Task: estimate the DFT-PBE result for CrMnP2 (P-3m1).
Answer: lattice constant a 3.146 Å, lattice constant c 5.791 Å, density 5.652 g/cm³ and mean distance to the nearest neighbour 2.315 Å

Task: estimate the PBE+D3 result for ZnGeNAs (P3m1) (at 7.5 GPa).
Answer: volume 15.6 Å³/atom

Task: estimate the SevenNet-0 (machine-learned potential) result for Ti2AlN (P63/mmc) (-1% biaxial strain in the (10-10) plane).
Answer: volume 13.2 Å³/atom

Q: What does MACE-MPA-0+D3(BJ) (machine-learned potential) give for Cd2SeTe (R3m)?
A: The energy relative to the Cm structure is 3.54 meV/atom.